Computed values

r2SCAN meta-GGA gives MnMoP in Pnma a mass per unit volume of 7.92 g/cm3, a signed distance to the hull of all other phases (positive above) of 9 meV atom⁻¹, an atomisation energy per atom of 4.59 eV/atom and a total density of states (TDOS) at EF of 0.45 per eV per atom.
r2SCAN meta-GGA predicts that MnSmSi in P4/nmm (remark: 4f moments left out) has a total magnetic moment per atom of 0.00 μB/atom.
the RPA on formation and cohesion (on r2SCAN's orbitals) predicts that Cu₃Ir in Pnma has a cohesive energy E_coh from ACFDT-RPA of 4.22 eV/atom and a compound formation energy from RPA total energies of 0.031 eV/atom.
r2SCAN+rVV10 gives Ga₂MgS₄ in I4̄ a computed electronic band gap of 3.38 eV.